Calculated properties

| Compound | Space group | Case | Functional | Remark | Result |
|---|---|---|---|---|---|
| In$_{2}$AlN$_{2}$As | No. 156 | +1% biaxial strain in the (0001) plane | GGA-PBEsol | - | volume 17.6 Å³ per atom |
| C13H17I2N5O2Pt | P-1 | - | BEEF-vdW | doubtful | hole mass (harmonic mean over directions) 4.069 m_e |